Calculations on UHSeBr (space group R3m) with r2SCAN+rVV10 yield a μ_U of 1.67 Bohr magnetons, a μ_Se of -0.11 Bohr magnetons and a μ_Br of -0.04 Bohr magnetons.

With r2SCAN+U, we obtain for CoMnCrO$_{4}$ (cobalt manganese chromium oxide) (space group P4$_{1}$22) a μ_Co of -2.48 Bohr magnetons, a μ_Mn of 3.37 Bohr magnetons and a μ_Cr of 2.41 Bohr magnetons.

Calculations on intermetallic MnCoZn (space group I4mm) with DFT (r2SCAN) yield a μ_Mn of 3.43 Bohr magnetons, a μ_Co of 1.52 Bohr magnetons and a μ_Zn of -0.07 Bohr magnetons.

Calculations on Na$_{2}$EuF$_{6}$ (sodium europium fluoride) (space group Amm2) with DFT (r2SCAN) yield a μ_Eu of 5.57 Bohr magnetons.